First-principles data

According to MACE-MPA-0 (machine-learned potential), SiGe (space group P-6m2) (-0.5% biaxial strain in the (10-10) plane) has an energy relative to the unstrained cell of 0.570 meV/atom and a mean in-plane stress, positive in tension of -0.851 GPa.
At the Stillinger-Weber (force field) level, ZnS (space group P6<sub>3</sub>mc) ((0001) plane strained biaxially by +1.6%, remaining dimensions unchanged) shows an energy relative to the unstrained cell of 4.856 meV/atom and a mean in-plane stress, positive in tension of 2.387 GPa.
According to PET-MAD-S 1.6 (machine-learned potential), a two-dimensional structure of InBiSb<sub>4</sub>Se<sub>6</sub>Te<sub>3</sub> (isotropic in-plane strain of +4.8%) has an energy relative to the unstrained cell of 20.62 meV/atom and a mean in-plane stress, positive in tension of 2.073 N/m.
According to DFT (PBEsol), ordered Sr<sub>0.5</sub>Ca<sub>0.5</sub>TiO<sub>3</sub> (space group I-42m) (+1.6% (001) biaxial strain) has an energy relative to the unstrained cell of 5.275 meV/atom and a mean in-plane stress, positive in tension of 4.842 GPa.
At the DFT-LDA level, In<sub>3</sub>P<sub>2</sub>As (space group P3m1) (-2% (0001) biaxial strain) shows an energy relative to the unstrained cell of 9.820 meV/atom and a mean in-plane stress, positive in tension of -2.991 GPa.
At the DFT (PBEsol) level, TaVO<sub>5</sub> (space group Pnma) (-1.2% (001) biaxial strain) shows an energy relative to the unstrained cell of 2.636 meV/atom and a mean in-plane stress, positive in tension of -1.969 GPa.
At the PET-OMAD-S (machine-learned potential) level, TaNbC (space group P3m1) (under uniaxial strain of +3% in the [0001] direction, other dimensions fixed) shows an energy relative to the unstrained cell of 13.31 meV/atom and a uniaxial stress, positive in tension of 10.01 GPa.
According to DFT (PBEsol), Zn<sub>6</sub>S<sub>2</sub>Se<sub>3</sub>Te (space group Cm) (-1.2% uniaxial strain parallel to [010]) has an energy relative to the unstrained cell of 0.834 meV/atom and a uniaxial stress, positive in tension of -0.998 GPa.
According to r²SCAN+D3(BJ)-ATM, a sheet of NaNbCl6 (+1.5% biaxial strain in its plane) has an energy relative to the unstrained cell of 0.737 meV/atom and a mean in-plane stress, positive in tension of 0.277 N/m.
At the DFT (PBE) level, LiAlH4 (space group P-43m) (-0.75% biaxial strain in the (110) plane) shows an energy relative to the unstrained cell of 0.154 meV/atom and a mean in-plane stress, positive in tension of -0.298 GPa.
According to DFT (PBEsol), spinel ZnGa<sub>2</sub>O<sub>4</sub> (+3% uniaxial strain parallel to [111]) has an energy relative to the unstrained cell of 7.467 meV/atom and a uniaxial stress, positive in tension of 8.381 GPa.
At the DFT (PBEsol) level, InI (space group Cmcm) (-1.6% uniaxial strain parallel to [010]) shows an energy relative to the unstrained cell of 1.005 meV/atom and a uniaxial stress, positive in tension of -0.585 GPa.
According to DFT (PBE), Na<sub>2</sub>SrSnO<sub>4</sub> (space group P-6m2) (under uniaxial strain of +1.6% in the [0001] direction, other dimensions fixed) has an energy relative to the unstrained cell of 1.378 meV/atom and a uniaxial stress, positive in tension of 1.851 GPa.
According to PET-OMat-S (machine-learned potential), Rb<sub>2</sub>MnSe<sub>2</sub> (space group Ibam) (+5.4% shear, axes [010] and [100]) has an energy relative to the unstrained cell of 2.376 meV/atom and a shear stress of 0.403 GPa.
According to SevenNet-l3i5 (machine-learned potential), a two-dimensional structure of As (+1% in-plane uniaxial strain perpendicular to the shortest lattice vector) has an energy relative to the unstrained cell of 0.216 meV/atom and a uniaxial stress, positive in tension of 0.155 N/m.
At the PET-OMat-S+D3(BJ) (machine-learned potential) level, ordered W<sub>0.75</sub>Mo<sub>0.25</sub>SSe (space group P3m1) ((0001) plane strained biaxially by -3%, remaining dimensions unchanged) shows an energy relative to the unstrained cell of 28.17 meV/atom and a mean in-plane stress, positive in tension of -8.592 GPa.